Formula; Case; Theory; Result
Be + La system (two neutral atoms in free space); lowest-energy electronic state found; scalar-relativistic r2SCAN; "relative energy E_rel of the second-lowest vs. the lowest electronic configuration found at 1.8 Å 0.17 eV; relative energy E_rel of the second-lowest vs. the lowest electronic configuration found at 2 Å 0.10 eV; relative energy E_rel of the second-lowest vs. the lowest electronic configuration found at 2.2 Å 0.30 eV; relative energy E_rel of the second-lowest vs. the lowest electronic configuration found at 2.4 Å 0.29 eV"
an isolated pair of neutral P and Fe atoms; lowest electronic state found; scalar-relativistic r2SCAN; relative energy E_rel of the second-lowest vs. the lowest electronic configuration found at 2 Å 0.12 eV
Fe + Zr system (two neutral atoms in free space); lowest-energy electronic state found; scalar-relativistic r2SCAN; "relative energy E_rel of the second-lowest vs. the lowest electronic configuration found at 0.4 Å 0.86 eV; relative energy E_rel of the second-lowest vs. the lowest electronic configuration found at 0.45 Å 0.01 eV; relative energy E_rel of the second-lowest vs. the lowest electronic configuration found at 0.5 Å 0.75 eV; relative energy E_rel of the second-lowest vs. the lowest electronic configuration found at 0.6 Å 0.24 eV; relative energy E_rel of the second-lowest vs. the lowest electronic configuration found at 1.1 Å 0.87 eV; relative energy E_rel of the second-lowest vs. the lowest electronic configuration found at 1.2 Å 0.76 eV"
Zr + Cs system (two neutral atoms in free space); lowest-energy electronic state found; scalar-relativistic r2SCAN; "relative energy E_rel of the second-lowest vs. the lowest electronic configuration found at 1.2 Å 0.18 eV; relative energy E_rel of the second-lowest vs. the lowest electronic configuration found at 1.3 Å 0.11 eV; relative energy E_rel of the second-lowest vs. the lowest electronic configuration found at 1.4 Å 0.33 eV; relative energy E_rel of the second-lowest vs. the lowest electronic configuration found at 1.5 Å 0.10 eV; relative energy E_rel of the second-lowest vs. the lowest electronic configuration found at 1.6 Å 0.11 eV; relative energy E_rel of the second-lowest vs. the lowest electronic configuration found at 1.8 Å 0.16 eV"